Calculated properties

PBEsol run on CrCo2In (space group I4/mmm) finished: density of states within about 0.4 eV of the Fermi level = 1.159 states/eV per atom, spin polarisation near the Fermi level = 65.69 %, largest spin moment on one atom = 1.730 μB